DFT results

AgBiCr2O8 [I-4], (112) surface, ending in O over O, O and O, from the bulk band edges | r2SCAN meta-GGA | E_vac − E_VBM 7.29 eV
monoclinic CaAcAgTe3 [P21/m], F_Te defect, 2e site (0.57, 0.25, 0.34) | r2SCAN+rVV10 with HSE06 band edges | (+/0) level relative to the valence band maximum 1.45 eV | (+/0) level's depth below the conduction band minimum 0.03 eV
orthorhombic SrZrO3 [Pnma], Li_Sr defect, at the allowed chemical potentials that minimize its formation energy | r2SCAN with HSE06 band edges | defect formation energy at mid-gap 0.45 eV
hexagonal La3MgAlS7 [P63], La_Mg defect, at the allowed chemical potentials that minimize its formation energy | r2SCAN with HSE06 band edges (remark: further charges may be stable) | formation energy E_f of the defect with charge +1 for a Fermi level at the top of the valence band -0.36 eV
monoclinic In2Ti2O7 [C2/m], (110) facet, O-terminated, with O and In beneath, from the bulk band edges | r2SCAN meta-GGA | E_vac − E_VBM 7.77 eV
orthorhombic RbGe3As3 [Pnma], Te_As defect, 4c site (0.12, 0.25, 0.42), most favorable growth conditions for this defect | r2SCAN+rVV10 with HSE06 band edges (remark: further charges may be stable) | defect formation energy at mid-gap 1.14 eV
tetragonal CaLaRh2N2 [P-4m2], (001) facet, terminated by a half layer of Ca, with RhN beneath | r2SCAN meta-GGA | surface energy per unit area 1.23 J/m2
tetragonal Tb2Ti2O5S2 [I4/mmm], V_O defect, 8g position, fractional coordinates 0, 0.5, 0.1, growth environment where the defect forms most readily | r2SCAN with HSE06 band edges (remark: further charges may be stable) | defect formation energy at mid-gap 0.42 eV
ErPO4 [I41/amd], interstitial Er | HSE06 hybrid DFT (remark: 4f levels left out) | (3+/+) level relative to the valence band maximum 4.11 eV | (3+/+) level's depth below the conduction band minimum 3.98 eV | (+/-) level relative to the valence band maximum 5.39 eV | (+/-) level's depth below the conduction band minimum 2.69 eV | (-/3-) level relative to the valence band maximum 6.67 eV | (-/3-) level's depth below the conduction band minimum 1.42 eV
monoclinic Ca2NiNbO6 [P21/m] | r2SCAN+U | net spin moment 0.10 μ_B/atom
trigonal CsFe3(SeO3)2F6 [P-3m1], (10-12) facet, F-terminated, with O beneath | r2SCAN+U | theoretical E_gap at the surface 0.71 eV
rhombohedral Ni2Fe3Sn(PO4)6 [R3], (0001) facet, terminated by Fe (out of FeO3), with Ni, 3 O (out of FeO3) and 3 O beneath | r2SCAN meta-GGA | WF 5.72 eV
monoclinic BaCF [C2/m], (111) facet, F-terminated, with Ba beneath, from the bulk band edges | r2SCAN meta-GGA | electron affinity (EA) 1.33 eV
orthorhombic TiW [Amm2], (011) facet, TiW-terminated, with W beneath | r2SCAN meta-GGA | WF 3.89 eV
rhombohedral Mn3V(PO4)6 [R3] | r2SCAN meta-GGA | μ_V 0.05 Bohr magnetons
tetragonal MgAl2SiN4 [I-42m], C_N defect | DD-RSH-CAM | (3+/2+) level relative to the valence band maximum 0.19 eV | (3+/2+) level's depth below the conduction band minimum 5.31 eV | (2+/+) level relative to the valence band maximum 1.01 eV | (2+/+) level's depth below the conduction band minimum 4.49 eV | (+/0) level relative to the valence band maximum 1.43 eV | (+/0) level's depth below the conduction band minimum 4.07 eV
BaMn3(P2O7)2 [P21/c], (100) surface, ending in half a plane of MnO2 over O | r2SCAN+U | Δz of surface Mn (positive away from the slab center) -0.33 Å | Δz of surface O (positive away from the slab center) 0.39 Å
tetragonal ordered Mg0.5Cd0.25Zn0.25Se [I-42m], (110) facet, Se-terminated, with 2 Mg beneath, from the bulk band edges | r2SCAN+rVV10 | electron affinity (EA) 3.88 eV
rhombohedral Sr4PdO6 [R-3c], (10-11) facet, O-terminated, with 2 Sr beneath, from the bulk band edges | HSE06 hybrid DFT | E_vac − E_VBM 4.19 eV
Bi0.2As1.8Te3 [R-3m], random alloy | r2SCAN+rVV10 | average volume per atom 29.6 Å³/atom
rhombohedral GaVO2 [R-3m] | r2SCAN meta-GGA | net spin moment 0.00 μ_B/atom
orthorhombic YF3, F_i defect | r2SCAN with HSE06 band edges | zero-phonon line for electron capture in charge state 0 7.36 eV | Franck–Condon relaxation energy on electron trapping by the 0 charge state 2.48 eV | PL peak position for radiative electron capture by the 0 charge state 4.88 eV | emission linewidth at room temperature for electron capture by the 0 charge state 0.98 eV
triclinic C16H15NO3S2 [P-1], F_O defect, Wyck. 2i, x/a = 0.31, y/b = 0.59, z/c = 0.28 | HSE06 hybrid DFT | (+/0) level relative to the valence band maximum 0.73 eV | (+/0) level's depth below the conduction band minimum 2.62 eV | (0/-) level relative to the valence band maximum 0.89 eV | (0/-) level's depth below the conduction band minimum 2.45 eV
monoclinic YAgSn2Se4 [P2/m], (100) facet, terminated by a half layer of AgSn, with 2 Se beneath, from the bulk band edges | r2SCAN+rVV10 | E_vac − E_VBM 3.94 eV